DFT results

transition-state theory on r²SCAN+rVV10 run on Nb₂O₅ in non-crystalline form, reaction Nb-O + H2O → Nb-OH + H-O of one molecule with one Nb-O bond, one typical bond, r = 2 Å, θ(Nb–O–Nb) = 163°, nearest neighbors of attacked Nb: 6 O, of leaving O: 2 Nb (remark: not checked against measurements; a learned potential made the glass; other bonds change too; may be several orders of magnitude too high; the search is unsure in glasses with a metal; includes the molecule's move from another atom, where it may react more easily; rough, as the saddle's unstable mode wasn't resolved; the attacked bond doesn't fully break; no tunnelling or back reaction) finished: decadic logarithm of the rate coefficient in s⁻¹ for a molecule in the site neighbouring the bond at 25 °C = -9.4
harmonic transition-state theory on rev-vdW-DF2 run on surface reaction MoOF₄(ads) + Si(CH₃)₃(ads) → MoOF₃(ads) + SiF(CH₃)₃(ads) on Mo(110) (remark: this method missed its lab check on barriers; only an estimate, as no saddle converged) finished: log10 of the forward reaction rate per site in s⁻¹ at unit coverages and 200 °C = 7.7, log10 of the forward reaction rate per site in s⁻¹ at unit coverages and 300 °C = 8.8, log10 of the forward reaction rate per site in s⁻¹ at unit coverages and 400 °C = 9.5, log10(k_rev/s⁻¹) at 300 °C, per site at unit coverages = 6.7
r²SCAN+rVV10 run on non-crystalline SiO₂ carrying 4.1 Si-CH₃ terminations per nm² of surface, O atom (in OH; bonded to H, and to C of the surface; donating an H bond to O) of reacted O3 (split into CH3O (with CH3 from the slab, with no bond to the surface) and O2 (on C and Si)), surface coverage 0.69 nm⁻² (remark: one small patch, and a learned potential made the glass; other products may be lower) finished: d(O–H) = 0.97 Å, length of the O-C bond to the substrate = 1.37 Å, H···O distance as donor D in D–H···O = 2.12 Å, Δz above the uppermost heavy atom of the adsorbate-free surface = -1.1 Å
RPBE on rescaled r²SCAN geometries run on RuAl (Pm-3m), free-standing 1.94 nm thick (100) film, 13 atomic layers, both faces Al-terminated (remark: not checked against measurements) finished: excess energy with respect to bulk at 0 K with metallic aluminum as the reference for surplus atoms = 0.052 eV/atom, E_excess/A_nominal at 0 K (surplus atoms vs. metallic Al) = 0.59 J m-2